| Crystal | Space group | Case | Functional | Remark | Result |
|---|---|---|---|---|---|
| clean RuAl(110) | - | Cl atom (bonded to Si, and to Ru of the surface; one of 2 alike) of intact adsorbed SiMe2Cl2, surface coverage 1.00 nm⁻² | PBEsol ΔSCF on r²SCAN+rVV10 geometries | not checked against measurements; at best metastable, as a reacted form is lower | core-level Cl 2p3/2 binding-energy shift (relative to Cl bonded to Si in gaseous SiMe2Cl2, after adding the adsorbate-free surface's work function) -0.64 eV |
| α-cristobalite SiO2(101) with 4.9 single silanols per nm² | - | etch step (*CH2)2(*O)SiF + H(g) → (*CH2)(*O)SiF• + *CH3 (H• breaking the Si-C back bond, from the C side; CH2 in place of two of the site's O neighbours), 1.63 nm² cell | rev-vdW-DF2//r²SCAN+rVV10 | r2SCAN+rVV10 missed its lab check on barriers; semilocal DFT tends to lower or remove radicals' barriers | forward activation barrier starting from the adsorbed reactant 1.02 eV; energy of the transition state relative to the isolated reactants 0.96 eV; E_a,overall (largest rise from any state to a later one) 1.02 eV |
| amorphous 2:1:1 indium-gallium-zinc oxide | - | In atom (bonded to 5 O; to 6 O without the defect; 2.36 Å from the defect) at an O vacancy (charge +2; the missing O was bonded to 3 In and 1 Zn; nearest metals In at 2.4 Å, Zn at 2.5 Å, In at 2.6 Å, In at 2.6 Å and In at 3.4 Å) | r2SCAN | not checked against measurements; a learned potential made the glass; without the cell's charged background, about 0.2 eV higher per unit of positive charge; with the core hole its sign may differ | initial-state indium 1s core-electron binding energy minus its mean value in the film without defects 0.06 eV; initial-state In 1s core-level binding energy shift relative to the same atom in the defect-free structure 0.41 eV |
| the Σ9 (111)/(-1-15)[1-10] asymmetric tilt grain boundary in L12 Al3Sc | - | - | r2SCAN | - | distance from the center of the largest interstitial hole to the nearest nucleus 2.18 Å |
| a free-standing (111) film of 5 cation layers cut from cubic (fluorite, Fm-3m) CeO2 | - | with 1 × (O replaced by 2 F) on each face per 51 Å² cell | r²SCAN+rVV10 | not checked against measurements; the k-mesh can miss a band edge | ionization energy averaged over both surfaces 7.71 eV; EA (average of both surfaces) 5.62 eV; calculated band gap E_g (counting any surface states) 2.08 eV |
| SiO2 on Si0.75Ge0.25(110) strained to Si | - | Si dangling bond (backed by three Si, a centre of the Pb family) near the interface, 0.7 Å into the Si0.75Ge0.25 from interface 2, total charge +1, reaction: Si-H → bare Si + H in a nearby bond | HISS | one path at one site in one model; may include a change elsewhere in the stack; the same calculation in HSE06 missed its lab check | activation energy for the reverse reaction, E_a,r 0.84 eV |
| gas-phase dissociative ionization e⁻ + Hacnac → CH3NHC(CH3)CHCO⁺ + CH3 + 2 e⁻ | - | parent molecule: 4-methylamino-3-penten-2-one | B2GP-PLYP-D3(BJ)//ωB97X-D3(BJ) | this method's mean absolute error is over its lab check's limit | 0 K thermochemical threshold energy 9.00 eV |
| CrB-type YSi | Cmcm | - | r²SCAN+SOC + Boltzmann transport | the same calculation in r2SCAN missed its lab check | electron-phonon resistivity at 373 K along [100] 93.8 micro-ohm cm; phonon-limited electrical resistivity along b at 373 K 48.6 micro-ohm cm; ρ_c(373 K), phonon-limited 15.3 micro-ohm cm; phonon-limited electrical resistivity at 373 K, averaged over directions 31.1 micro-ohm cm |
| NH₂⁺ + SnF₂(NH₂) + 2e⁻ fragmentation channel of gas-phase SnF₂(NH₂)₂ under electron impact | - | - | ωB97M-V//ωB97X-D3(BJ) | not checked against measurements | 0 K thermochemical threshold energy 14.20 eV |
| reaction Ti(CH3CH(CH3)O)2* → Ti(CH3CH(CH3)O)(CH3C(CH3)O)* + H* on Si-terminated C49-TiSi2(021) (axes a < c < b) | - | - | harmonic transition-state theory on optB88-vdW//rev-vdW-DF2 | the same calculation in rev-vdW-DF2 missed its lab check on barriers; the surface itself rearranges; the barrier may be too low, as DFT didn't follow the whole path; the saddle is mainly another motion than the bond's breaking | log10 of the forward rate constant in s⁻¹ at 200 °C 0.3; log10 of the forward rate constant in s⁻¹ at 300 °C 2.4; log10 of the forward rate constant in s⁻¹ at 400 °C 3.9; log10 of the reverse rate coefficient in s⁻¹ per surface site at 300 °C, for unit coverages of the reacting species -0.5 |
| pair of neutral Hf and Bi atoms in vacuum | - | lowest electronic state obtained, classical binary collision, repulsive part of the potential only, bismuth on hafnium at rest, incident energy in the lab frame | scalar-relativistic r²SCAN | not checked against measurements | nuclear stopping cross-section ε_n at an incident energy of 217 eV 653 eV Å²; nuclear stopping cross-section ε_n at an incident energy of 651 eV 1270 eV Å²; nuclear stopping cross-section ε_n at an incident energy of 2171 eV 2470 eV Å²; nuclear stopping cross-section ε_n at an incident energy of 6512 eV 4310 eV Å² |
| hexagonal LaSnZn | #194 | r2SCAN lattice parameters and atomic positions | r²SCAN + Boltzmann transport with a constant relaxation time | this method missed its lab check on Hall coefficients for a constant mean free path; the mean Hall coefficient's sign depends on the scattering that is assumed | low-field ordinary Hall constant at 295 K for a field applied along the a direction (positive if hole-like) 1.14 ×10⁻¹⁰ m³/C; low-field ordinary R_H (295 K, H ∥ c) 16.2 ×10⁻¹⁰ m³/C; direction-averaged initial slope dρ_H/dB of the ordinary Hall resistivity at 295 K (negative if electron-like) 6.15 ×10⁻¹⁰ m³/C |
| CH3C(N)NH2 adsorbed on Al/Co-terminated CoAl(110) | - | - | r²SCAN+rVV10//rev-vdW-DF2 | the same calculation in rev-vdW-DF2 missed its lab check; the slab's lower magnetic state isn't used | E_form (ref. CH₄(g), NH₃(g), H₂(g)) 1.07 eV |
| hexagonal NiPdSi | #189 | r2SCAN lattice parameters and atomic positions | r²SCAN+SOC + Boltzmann transport with a constant mean free path | the same calculation in r2SCAN missed its lab check; the mean Hall coefficient's sign depends on the scattering that is assumed | low-field ordinary Hall constant at 295 K for a field applied along the a direction (positive if hole-like) 7.96 ×10⁻¹⁰ m³/C; low-field ordinary R_H (295 K, H ∥ c) -7.12 ×10⁻¹⁰ m³/C; direction-averaged initial slope dρ_H/dB of the ordinary Hall resistivity at 295 K (negative if electron-like) 2.94 ×10⁻¹⁰ m³/C |
| breakup of the free negative ion RuF₄⁻ into RuF₃ and F⁻ fragments | - | - | ωB97M-V//ωB97X-D3(BJ) | not checked against measurements | dissociation energy D_0 4.52 eV |
| Cu₂O(100) slab with 5.6 bridge-bonded OH per nm² (native Cu oxide model) | - | reaction C4H9S* + H2 → BuSH + H* at a full inhibitor layer of butanethiol (bound by BuSH + OH* → C4H9S* + H2O; 5.6 per nm²), 1.43 nm² periodic slab model | rev-vdW-DF2//r²SCAN+rVV10 | r2SCAN+rVV10 missed its lab check on layers' densities and losses; a higher saddle may lie on the way | apparent barrier (transition state vs. separated reactants) 1.73 eV; max ΔE‡ from a minimum on the path 1.23 eV |